Computed values

Compound; Symmetry; Case; Method; Remark; Result
Tl6SeO6; R-3; on the lattice of Tl6TeO6; HSE06@PBE; -; computed smallest direct gap 2.316 eV
ordered K0.5Na0.5AlTe2; I422; -; PET-OMAD-S (machine-learned potential); without LO-TO splitting; top optical phonon 332 cm⁻¹
Nb3GeS4O; P-6m2; -; GGA-PBEsol; doubtful: it includes the strain energy of another functional's geometry; energy of formation -0.61 eV per atom
BaTeSe; Fmmm; +1% biaxial strain in the (010) plane; HSE06@PBE; -; computed band gap 1.05 eV